Computed values

At the r2SCAN+rVV10 on rescaled PBEsol geometries level, indium as a solute on the (111) face of Ir in Fm3̄m ((332) vicinal, no reconstruction, step B (close-packed, triangular microfacet), 12.5 Å terraces, 1 In/8.1 Å of step) (remark: this method missed its lab check) shows a step-edge binding energy Eb (most favourable terrace site to most favourable step site, positive for attraction to the step) of 0.62 eV, a step energy change Δβ per unit length (In moved from terrace to step) of -76 meV/Å, a log₁₀(θ_step/θ_terrace) for the most favorable step and terrace sites in the dilute Boltzmann limit at 25 °C of 10.5, a log₁₀(θ_step/θ_terrace) for the most favorable step and terrace sites in the dilute Boltzmann limit at 200 °C of 6.6 and a log₁₀(θ_step/θ_terrace) for the most favorable step and terrace sites in the dilute Boltzmann limit at 400 °C of 4.6.
At the r2SCAN ΔSCF on r2SCAN+rVV10 geometries level, an F atom (bonded to 2 Cu of the surface) of adsorbed atomic F on clean Cu(100) surface (adsorbate coverage of 0.99 per nm²) (remark: its lab check passed, but had no case like this) shows a F 1s binding energy (referenced to the Fermi level, calibrated to one measured line) of 682.80 eV.
At the TASK level, an O vacancy with added Cl near the interface of orthorhombic HfO2(100) on amorphous SiO2 (0.7 Å into the orthorhombic HfO2 from interface 1) (remark: one site in one model; shallow levels aren't counted) shows a stable charge q for EF at the VBM of orthorhombic HfO₂ of 1 e and a lowest-formation-energy charge state at the CBM of orthorhombic HfO₂ of -1 e.
At the harmonic transition-state theory on r2SCAN+rVV10//rev-vdW-DF2 level, Rh(CH₂CHCH₂)(CO)₂* → Rh(CH₂CHCH)(CO)₂* + H* on Rh(211) precovered with 1.9 CH₂CHCH₂/nm² (lateral cell area: 1.07 nm²) (remark: the same calculation in rev-vdW-DF2 missed its lab check on clean surfaces' barriers; the layer rearranges into a higher form than its reference, and a lower one may exist; the slab's lower magnetic state isn't used; may be too fast, as any rise to the separated fragments isn't counted) shows a log10(kf/s⁻¹) at 200 °C of 10.6, a log10(kf/s⁻¹) at 300 °C of 10.9 and a log10(kf/s⁻¹) at 400 °C of 11.2.
At the RPBE level, a perfect crystal of hcp Ru (mode I loading normal to (303̄1) at 0 K, fixed cross-section, no shear, slip suppressed by the minimum cell size, tension positive) shows a tensile stress at 0% strain of 0.0 GPa, a tensile stress at 3% strain of 14.3 GPa, a tensile stress at 6% strain of 25.1 GPa, a tensile stress at 9% strain of 32.9 GPa, a tensile stress at 12% strain of 38.2 GPa and a tensile stress at 15% strain of 41.6 GPa.
According to r2SCAN+rVV10, the reaction Zr* + 4 F* + 3 HNMe2(g) → Zr vacancy + ZrF(NMe2)3(g) + 3 HF(g) at a top Zr atom (originally bonded to 6 F) on ZrF₄ (β polymorph), (1̄11) surface (A = 1.80 nm² per surface cell) (remark: this method missed its lab check on which materials etch) has an overall reaction energy per removed atom of 6.29 eV.
According to PBEsol on HSE06 geometries, technetium replacing silicon in β-Si₃N₄ in P6₃/m (charge +2, spin 1/2, about Cs symmetry, nucleus: Tc with 4 N at 1.82 to 1.85 Å, part of the defect and with the most spin) (remark: not checked against measurements) has a ⁹⁹Tc quadrupole coupling χ = eQV_zz/h of 14.2 MHz.
At the DFT-HSE06 level, an O vacancy with added F near the interface of HfSiO4 on Si(001) (0.4 Å into the amorphous HfSiO4 from interface 1, the upper (001) face of Si against HfSiO4) (remark: one site in one model; not checked against measurements) shows an energy gained by binding F, relative to interstitial F 6.8 Å into a-HfSiO₄, for EF at the Si valence-band edge of 1.65 eV, an energy gained by binding F, relative to interstitial F 6.8 Å into a-HfSiO₄, for EF at the centre of the Si gap of 0.52 eV and a F binding energy, EF at the bottom of the Si conduction band, reference interstitial F 6.8 Å into amorphous HfSiO₄, positive when bound of -0.61 eV.